First-principles data

AgAsTeO6 (P-31c), Si substitutional on As (Si_As) by r2SCAN with HSE06 band edges (remark: further charges may be stable) => E(0/-1) - E_VBM 0.65 eV, E_CBM - E(0/-1) 1.46 eV
CdC10N2H8I2 (Cmmm), (021) face, outermost layer 4 H, subsurface C4I by r2SCAN+rVV10 => change in distance of the outermost H atoms from the slab midplane on relaxation -0.32 Å
ordered PbZr0.75Ti0.25O3 (Pm), (010) face, outermost layer half a layer of O, subsurface PbZrO, from the bulk band edges by HSE => IP 6.8 eV
Al20Cr2Ca (Fd-3m), (111) face, outermost layer Ca, subsurface 3 Al by r²SCAN => work function φ 3.8 eV
Mn3O5 (P-1), (01-2) face, outermost layer O, subsurface O and O by r²SCAN => on-site magnetic moment μ of the outermost Mn atoms 3.04 μB
beta-Sr2SiO4 (P21/c), F on O's site, site 4e at 0.29 0.0 0.57, in the growth that favours it most by r2SCAN with HSE06 band edges => energy of formation for net charge +1 with the electron chemical potential at the VBM -2.94 eV, energy of formation for net charge -1 with the electron chemical potential at the VBM 7.42 eV
Sc2ZnS4 thiospinel, vanadium substitutional on Zn, at the chemical potential limit most favorable to the defect by r2SCAN with HSE06 band edges (remark: further charges may be stable) => energy of formation for net charge +3 with the electron chemical potential at the VBM -0.71 eV, energy of formation for net charge +2 with the electron chemical potential at the VBM -0.67 eV, energy of formation for net charge +1 with the electron chemical potential at the VBM -0.49 eV, energy of formation for net charge 0 with the electron chemical potential at the VBM 0.98 eV, energy of formation for net charge -1 with the electron chemical potential at the VBM 3.25 eV
monoclinic HfO2 (P21/c), Ca on Hf's site next to Mg on Hf's site by PBE0 (remark: the host may rearrange around Ca_Hf–Mg_Hf(-2); Ca_Hf–Mg_Hf(-4) may not be converged) => E(-2/-4) - E_VBM 2.45 eV
MoAs2 (C2/m), (001) face, outermost layer As, subsurface Mo by r²SCAN => specific surface energy 1.2 J/m2
rhombohedral In2O3, Al substitutional on In (Al_In) by HSE => E(+1/0) - E_VBM 0.65 eV, E_CBM - E(+1/0) 2.09 eV
CuAu-ordered AlCuS2, electron trapped by its own lattice distortion by r²SCAN (remark: no self-trapped carrier was found) => polaron binding energy 0.00 eV
Nb5Ba2O9 (P4/mmm), La at infinite dilution by r²SCAN (remark: it replaces Ba; with a chemical potential of -3.02 eV for the replaced atom) => E_sol relative to the pure solute element -2.68 eV
zinc-blende AlAs (F-43m), C substitutional on As adjacent to a Te substitutional on As (C_As–Te_As) by r²SCAN => lowest obtained energy ΔE_min at 5.68 Å defect spacing and charge 0, measured from the closest-pair configuration 0.11 eV
AuPS4 (P-1), (101) face, outermost layer S, subsurface 2 S by r2SCAN+rVV10 => specific surface energy 0.1 J/m2
Ni2BaS4 (P21/m), (001) face, outermost layer Ba (out of BaS), subsurface S (out of BaS) and S, from the bulk band edges by HSE => IP 3.7 eV
FeN (F-43m), (110) surface, ending in FeN over FeN by r²SCAN => directionally averaged tensile surface stress 0.6 N/m